Simulation summary

HSE06+D3 gives Ta3SeI7 in P63mc a formation enthalpy of -0.62 eV atom⁻¹.